Calculated properties

According to hybrid DFT (HSE06), anatase-type ZrO2 (at 4 GPa) has a cell parameter a of 3.981 angstrom, a length of lattice vector c of 10.58 angstrom, a density of 4.881 g/cc, an average nearest-neighbor distance of 2.055 angstrom, a min. O–1NN distance of 2.055 angstrom and a maximum first-shell O–neighbour separation r_max of 2.134 angstrom. Measurements on ZrO2 (baddeleyite, P21/c) at ambient pressure find a density of 5.89 g/cm³.
According to DFT (PBEsol), ordered ZnGe0.5Si0.5N2 (I-4, #82) has an elastic tensor component C33 of 278.1 GPa, an elastic tensor component C44 of 154.8 GPa, a ν (Hill average) of 0.267, a longitudinal sound speed in the polycrystalline material of 7.826 km s⁻¹, a polycrystalline transverse sound velocity of 4.411 km s⁻¹ and a Debye temperature ΘD from the average sound velocity of 662.3 K.
At the DFT (r2SCAN) level, orthorhombic LaLuO3 shows a frequency of the lowest Γ-point optical mode (negative values denote imaginary frequencies) of 75.69 cm-1, a relative permittivity εr (electronic contribution, averaged over directions) of 4.359 and a directionally averaged long-wavelength refractive index of 2.088.
According to MACE-MPA-0+D3(BJ) (machine-learned potential), stannite Cu2ZnGeS4 (I-42m) (+2.4% uniaxial strain along [001], other dimensions held) (remark: without LO-TO splitting) has an ω_max(Γ) of 342 cm-1.
According to DFT (PBEsol), TiNbMoSi (P4mm, #99) has a frequency of the lowest Γ-point optical mode (negative values denote imaginary frequencies) of 157.9 cm-1, a phonon resistivity ρph perpendicular to c at T = 300 K of 29.41 μΩ cm, a phonon-limited electrical resistivity ρc at 300 K of 41.49 μΩ cm, an electron-phonon mass enhancement parameter λ of 0.591 and an electron mean free path (EMFP) at 300 K of 3.377 nm.
At the DFT (LDA) level, CuInGeS4 (I-4) (+1% biaxial strain in the (100) plane) shows a calculated E_gap of 1.07 eV.
At the HISS level, MgHg3ZnTe5 (R3m) (+2.4% uniaxial strain along [11-20], other dimensions held) shows a calculated smallest valence-to-conduction band gap at the same k-point of 0.752 eV, an E_strain of 4.241 meV per atom and a σ (uniaxial, tension positive) of 1.690 GPa.
At the DFT (r2SCAN) level, Au2Sn (Cmc2_1, #36) shows a density of 13.58 g/cc, an average nearest-neighbor distance of 2.789 angstrom, a cell parameter a of 3.794 angstrom, a b of 10.39 angstrom, a length of lattice vector c of 6.361 angstrom and a mean Sn-site bond distance (CN = 11) of 3.187 angstrom.
According to DFT (r2SCAN), Hf3S2Se2Te2 (P3m1, #156) (-1.5% biaxial strain in the (0001) plane) has a calculated E_gap of 0.00 eV.
At the PBEsol+DMFT level, Ti2WCu (Fm-3m, #225) shows a largest local d moment surviving at long times in the paramagnet of 0.086 μ_B, a largest instantaneous d-shell moment m_inst of 1.609 μ_B and a quasiparticle mass enhancement of 1.097.
According to SCAN+rVV10, ZnIn2GeO6 (R-3, #148) has a formation energy from the elements of -1.78 eV atom⁻¹.
According to DFT (PBEsol), MgHg3Te4 (R3m) has a frequency of the lowest Γ-point optical mode (negative values denote imaginary frequencies) of 17.78 cm-1 and a lattice thermal conductivity perpendicular to the c axis at 300 K of 1.717 W/(m K).
According to DFT (PBEsol), Ga7P3As2Sb2 (R3m, #160) (+1.2% shear strain between [11-20] and [0001]) (remark: without LO-TO splitting) has an ω_max(Γ) of 361 cm-1.
At the DD-r2SCANH level, ferroelectric LiTaO3 (R3c) (+3% biaxial strain in the (0001) plane) shows a calculated smallest valence-to-conduction band gap at the same k-point of 5.831 eV. Measurements on unstrained LiTaO3 (R3c) find a smallest direct gap of 4.9 eV (298 K).
According to PET-MAD-S 1.6 (machine-learned potential), Na2CdSiS3Te (Cm) has a modulus of rigidity (Hill average) of 12.41 GPa, a Hill-averaged Young's modulus of 33.13 GPa, a ν (Hill average) of 0.335, a longitudinal sound speed in the polycrystalline material of 3.851 km s⁻¹, a polycrystalline transverse sound velocity of 1.919 km s⁻¹ and a Debye temperature ΘD from the average sound velocity of 218.4 K.
According to DFT (PBEsol), SrLaAg2Ge2 (P-3m1) has a frequency of the lowest Γ-point optical mode (negative values denote imaginary frequencies) of 55.88 cm-1.